Computed values

Within PBEsol, random substitution of ruthenium by platinum in cubic RuAl (space group Pm-3m, cubic) (24% of Ru sites, equivalent to 11.8 per 100 total lattice sites) is found to have a typical Pt–Pt nearest-neighbor distance of 2.98 Å, a typical separation of Pt from its nearest Ru neighbour of 2.95 Å, a typical separation of Pt from its nearest Al neighbour of 2.59 Å, a typical Ru–Ru nearest-neighbor distance of 2.98 Å, a typical separation of Ru from its nearest Al neighbour of 2.54 Å and a typical Al–Al nearest-neighbor distance of 2.90 Å.